Simulation summary

[r2SCAN+rVV10] a free-standing (111) film of 3 cation layers cut from non-polar orthorhombic (Pbcn) ZrO2, indexed on a 5.0 × 5.6 × 5.2 Å cell, bare (remark: the same calculation in HSE06 missed its lab check; the Pbcn crystal isn't quite a minimum; it may have no barrier to the lower form; only metastable; the k-mesh can miss a band edge): ionisation potential from the bulk valence band maximum at the higher-vacuum-level face = 7.67 eV, ionization energy (IE) from the bulk VBM to the lower of the two faces' vacuum levels = 7.22 eV